We ran DFT-LDA on a Na(Ge)× center in Na₂Al₂SiGe (P4mm) (24-atom cell) and found that its density of states within about 0.4 eV of the Fermi level is 0.252 states/eV per atom.
When WTiC2 (P-6m2) is calculated with r2SCAN meta-GGA, the density of states within about 0.4 eV of the Fermi level is 0.375 states/eV per atom.